Calculated properties

Calculations on FeSeS (space group P213) with PET-OMat-S (machine-learned potential) yield a bulk modulus K of 138 GPa.

Calculations on VHf2NbC4 (space group C2/m) with MACE-MPA-0 (machine-learned potential) yield a bulk modulus K of 282 GPa.

Calculations on MgCdS2 (space group P-4m2) with DFT (r2SCAN) yield a bulk modulus K of 60 GPa.

With MACE-MPA-0 (machine-learned potential), we obtain for Fe2RuCo5Ni2 (space group Cm) a bulk modulus K of 181 GPa.

Calculations on Nb6Mo5Cu (space group Immm) with DFT (PBEsol) yield a bulk modulus K of 221 GPa.

Calculations on Co7Ni (space group Fm-3m) with DFT (PBEsol) yield a bulk modulus K of 236 GPa.

With DFT (PBEsol), we obtain for ScTe2 (space group Immm) a bulk modulus K of 58 GPa.

Calculations on In4Ag3AuAs8 (space group P-1) with PET-MAD-S 1.6 (machine-learned potential) (remark: doubtful: it relaxed to a cell whose proportions differ from the given one's by over 8%) yield a bulk modulus K of 43 GPa.

Calculations on Zn2SeTe (space group I-42d) with Stillinger-Weber (force field) yield a bulk modulus K of 75 GPa.

Calculations on Sr4Te3S (space group Pm-3m) with DFT (PBEsol) yield a bulk modulus K of 38 GPa.

With PET-OMAD-S (machine-learned potential), we obtain for CaIn2Bi2 (space group P63/mmc) a bulk modulus K of 35 GPa.

With MACE-MPA-0 (machine-learned potential), we obtain for Ti6VRh5 (space group Cmmm) a bulk modulus K of 179 GPa.